TbCu4Ag (F-43m) by r²SCAN => interband ε_2 at 0.5 eV 165, interband ε_2 at 0.75 eV 54, interband ε_2 at 1 eV 23, interband ε_2 at 1.25 eV 9.2, interband ε_2 at 1.5 eV 10, interband ε_2 at 2 eV 21
Cr2VI6 (No. 12) by r2SCAN+U+rVV10 shifted to the HSE06 gap => calculated absorption edge offset above E_g 0.18 eV, photon energy at which the direct absorption coefficient reaches 10 μm⁻¹ 2.04 eV, direct-transition absorption coefficient α(589 nm) 9.3 per μm, ideal solar cell efficiency for a 0.5 μm thick absorber with direct absorption only 22.9 %